First-principles data

- TaWSe4 [P-6m2]: r²SCAN+rVV10 permittivity at 633 nm (ε1) 12, permittivity at 633 nm (ε2) 3.8
- Sc8Se [P-62m]: r²SCAN permittivity at 633 nm (ε1) 3.0, permittivity at 633 nm (ε2) 22
- SrCu2Ga2Al [Cmcm]: r²SCAN permittivity at 633 nm (ε1) 0.84, permittivity at 633 nm (ε2) 28
- LaRh2IrAl4 [R-3m]: r²SCAN permittivity at 633 nm (ε1) 2.8, permittivity at 633 nm (ε2) 12
- LaFeBN [P4/nmm]: r²SCAN permittivity at 633 nm (ε1) 5.5, permittivity at 633 nm (ε2) 13
- Sc4PbC2S [P-6m2]: r²SCAN permittivity at 633 nm (ε1) 6.6, permittivity at 633 nm (ε2) 15
- Hf4ZnGa10Al [P4mm]: r²SCAN permittivity at 633 nm (ε1) 8.5, permittivity at 633 nm (ε2) 35
- Ca3Ni2Ge4 [C2/m]: r²SCAN permittivity at 633 nm (ε1) 0.36, permittivity at 633 nm (ε2) 13